## Sc10Sn3Sb3 (space group P-62m)
r2SCAN meta-GGA results
N(EF): 0.73 per eV per atom

## Ag5GaTe6 (space group C2/m)
r2SCAN+rVV10 results
N(EF): 0.41 per eV per atom

## C8H14CuN4O6 (space group P21)
r2SCAN+rVV10 results
ΔEf: -0.54 eV atom⁻¹

## NaCaMnBr5 (space group C2/c)
r2SCAN+U+rVV10 results
effective mass mn* for electrons 18° away from [101]: 0.41 m_0
electron effective mass along b: 0.42 m_0
effective mass mn* for electrons 11° away from [10−1]: 0.48 m_0

## Na2CoFeF8 (space group Cmmm)
r2SCAN+U results
Co quadrupolar coupling constant CQ (absolute value): 124 MHz
Co NQR frequency ν_NQR (highest line): 26.5 MHz
zz component of the Fe electric-field-gradient tensor in its principal axis system: -8.87 ×10²¹ V/m²
asymmetry parameter of the electric field gradient at Fe: 0.77

## CaNi2Sb2 (space group P4/nmm)
r2SCAN meta-GGA results
reflectance dip wavelength: 420 nm
reflectivity at the dip: 34 %

## Sr3Sc2O5Cl2 (space group I4/mmm)
r2SCAN meta-GGA results
in-plane electron effective mass m*ab: 0.57 m_0

## Sc4Ag2ZnIn (space group R-3m)
r2SCAN meta-GGA results
number of electrons in occupied 3d states per Sc atom: 1.9
centre of gravity of the occupied Sc 3d states with respect to the Fermi energy: -1.64 eV
number of electrons in occupied 4d states per Ag atom: 9.7
centre of gravity of the occupied Ag 4d states with respect to the Fermi energy: -5.27 eV
number of electrons in occupied 3d states per Zn atom: 9.9
centre of gravity of the occupied Zn 3d states with respect to the Fermi energy: -7.16 eV

## BaV2O6 (space group P21/c)
r2SCAN meta-GGA results
me*: 2.70 m_0

## ordered LaPt2In0.5Al1.5 (space group P-4m2)
r2SCAN meta-GGA results
colour parameter L*: 78
a*: -1
b*: 8
CIE 1976 a,b chroma: 8

## C13H18N4O3S (space group P-1)
r2SCAN+rVV10 results
effective mass of holes at an angle of 8° to [101]: 3.0 m_0
hole effective mass at 25° from the normal to the bc plane: 13 m_0
hole effective mass at 9° from the normal to the ac plane: 24 m_0

## Li2VO2(PO4) (space group Pna21)
r2SCAN meta-GGA results
average net Bader charge per Li atom: 0.91 e
average net Bader charge per V atom: 2.28 e
average net Bader charge per P atom: 3.86 e
average net Bader charge per O atom: -1.33 e

## MoPd4Pt4 (space group I4/mmm)
r2SCAN meta-GGA results
interband ε2 at 0.5 eV: 105
interband ε2 at 0.75 eV: 79
interband ε2 at 1 eV: 79
interband ε2 at 1.25 eV: 76
interband ε2 at 1.5 eV: 62
interband ε2 at 2 eV: 36

## Mg2Rh3In (space group Cmmm)
r2SCAN meta-GGA results
optical absorption per unit volume of a small spherical particle in water between 400 and 700 nm: 22 μm²/μm³
optical absorption per unit volume of a small spherical particle in water between 700 and 1350 nm: 7.2 μm²/μm³

## Rb2TlAs (space group P21/m)
r2SCAN+rVV10 results
Pugh's ratio B/G: 2.14
longitudinal wave speed cL: 2.36 km s⁻¹
vt: 1.27 km s⁻¹
average speed of sound: 1.41 km s⁻¹
Debye temperature: 124 K
glass limit of κ_lat: 0.24 W m-1 K-1

## ordered ScMg0.75Zn0.25 (space group P4/mmm)
r2SCAN meta-GGA results
number of electrons in occupied 3d states per Sc atom: 2.1
centre of gravity of the occupied Sc 3d states with respect to the Fermi energy: -1.04 eV
number of electrons in occupied 3d states per Zn atom: 9.9
centre of gravity of the occupied Zn 3d states with respect to the Fermi energy: -7.16 eV

## CoGa2Br6Cl2 (space group C2/m)
r2SCAN+U+rVV10 results
conduction-band density-of-states effective mass: 23 m_0
electron effective density of states (Nc) at 300 K: 2.7e+21 per cm³
E(next same-spin CB) − E(lowest CB): 0.34 eV
mh: 3.3 m_0
hole DOS mass mdh: 3.3 m_0
effective density of states at the valence band edge at 300 K: 1.5e+20 per cm³

## Ba9Ta2(N3)N9 (space group P-1)
r2SCAN meta-GGA results
ΔEf: -0.96 eV atom⁻¹

## L12 LaPb3 (space group Pm-3m)
r2SCAN meta-GGA results
zz component of the La electric-field-gradient tensor in its principal axis system: 0.00 ×10²¹ V/m²
zz component of the Pb electric-field-gradient tensor in its principal axis system: 39.3 ×10²¹ V/m²
asymmetry parameter of the electric field gradient at Pb: 0.00

## LaNiNb2N4 (space group Cmcm)
r2SCAN meta-GGA results
colour parameter L*: 74
a*: 0.00
b*: 1
CIE 1976 a,b chroma: 1

## Rb3TlTe2 (space group Ibam)
r2SCAN+rVV10 shifted to the HSE06 gap results
computed onset–gap separation (E_onset − E_gap): 0.24 eV
absorption threshold for vertical transitions at α = 10 μm⁻¹: 2.55 eV
linear absorption coefficient (direct transitions, 589 nm): 3.3 per μm
ideal solar conversion efficiency of a 0.5 micron thick PV cell without phonon-assisted absorption: 21.7 %

## CaNi4Bi12 (space group Im-3)
r2SCAN+rVV10 results
ΔEf: -0.10 eV atom⁻¹

## FeSnRuO6 (space group P42nm)
r2SCAN+U results
number of electrons in occupied 4d states per Ru atom: 5.5
centre of gravity of the occupied Ru 4d states with respect to the Fermi energy: -4.45 eV
number of electrons in occupied 2p states per O atom: 5.0
centre of gravity of the occupied O 2p states with respect to the Fermi energy: -3.41 eV

## CaMgAg4Al2 (space group R-3m)
r2SCAN meta-GGA results
product of resistivity and electron mean free path along the least favourable axis: 15.7 ×10⁻¹⁶ Ω m²